[DFT-LDA] ZrPtSi2 in Pmn21: near-Fermi-level density of states (DOS, window half-width ≈ 0.2 eV) = 0.285 states/eV per atom
[DFT (PBE)] TiTaC2 in R-3m: near-Fermi-level density of states (DOS, window half-width ≈ 0.2 eV) = 0.287 states/eV per atom, Fermi velocity averaged over the Fermi surface = 6.900 10⁵ m/s
[DFT-LDA] C40 tantalum disilicide (0001) surface, 8.8 Å slab: near-Fermi-level density of states (DOS, window half-width ≈ 0.2 eV) = 0.762 states/eV per atom
[r2SCAN meta-GGA] LiNb2O5 (010) surface in Pmmn, 18.2 Å slab: near-Fermi-level density of states (DOS, window half-width ≈ 0.2 eV) = 0.164 states/eV per atom
[DFT (PBE)] BaGe3 in P63/mmc (remark: doubtful): near-Fermi-level density of states (DOS, window half-width ≈ 0.2 eV) = 0.275 states/eV per atom
[LDA (VWN)] rock-salt YS in Fm-3m, (001) surface, 13.8 Å film: near-Fermi-level density of states (DOS, window half-width ≈ 0.2 eV) = 0.417 states/eV per atom
[DFT (PBEsol)] aluminum diboride (11-20) surface in P6/mmm, 4.5 Å slab: near-Fermi-level density of states (DOS, window half-width ≈ 0.2 eV) = 0.320 states/eV per atom
[DFT (PBEsol)] niobium (110) surface, 13.9 Å slab: near-Fermi-level density of states (DOS, window half-width ≈ 0.2 eV) = 1.369 states/eV per atom
[DFT (PBEsol)] hexagonal molybdenum phosphide (11-20) surface, 8.0 Å slab: near-Fermi-level density of states (DOS, window half-width ≈ 0.2 eV) = 0.920 states/eV per atom
[DFT (PBEsol)] ZrMoN2 in P-6m2: near-Fermi-level density of states (DOS, window half-width ≈ 0.2 eV) = 0.528 states/eV per atom, Fermi velocity averaged over the Fermi surface = 2.589 10⁵ m/s
[DFT (PBE)] WC-type niobium nitride (11-20) surface, 7.4 Å slab: near-Fermi-level density of states (DOS, window half-width ≈ 0.2 eV) = 0.555 states/eV per atom
[DFT (PBEsol)] ordered Mg0.25Cd0.75, (0001) film, ca. 10 Å thick, outermost magnesium exchanged for lithium (remark: doubtful): near-Fermi-level density of states (DOS, window half-width ≈ 0.2 eV) = 0.341 states/eV per atom
[DFT (PBE)] D022 vanadium trialuminide (100) surface, 9.4 Å slab: near-Fermi-level density of states (DOS, window half-width ≈ 0.2 eV) = 0.644 states/eV per atom
[DFT (PBEsol)] VAuZn2 in P4/mmm: near-Fermi-level density of states (DOS, window half-width ≈ 0.2 eV) = 0.598 states/eV per atom, Fermi velocity averaged over the Fermi surface = 4.063 10⁵ m/s
[r2SCAN+rVV10] hcp Sc in P63/mmc, (10-10) surface, 8.6 Å film: near-Fermi-level density of states (DOS, window half-width ≈ 0.2 eV) = 1.678 states/eV per atom
[DFT (PBEsol)] CuSn4 (110) surface in Ccce, 8.3 Å slab: near-Fermi-level density of states (DOS, window half-width ≈ 0.2 eV) = 0.408 states/eV per atom